Calculated properties

compound, space group, system, theory, result
ordered Ge0.25Si0.75, R3m, -3% equibiaxial strain in (0001), GFN1-xTB (tight binding), average volume per atom 21.6 Å³ per atom
infinite-layer CaCoO2, P4/mmm, -, PBE+U, magnetic moment 0.63 μB/atom
TiHfCN, R-3m, -1% uniaxial strain along [11-20], DFT-PBEsol, density of electronic states g(E) within roughly 0.2 eV on either side of the Fermi level 0.310 states/eV per atom; energy relative to the unstrained structure 1.539 meV per atom; uniaxial normal stress (compression negative) -4.648 GPa
AlGa5As6, Cm, -, GFN1-xTB (tight binding), average volume per atom 23.7 Å³ per atom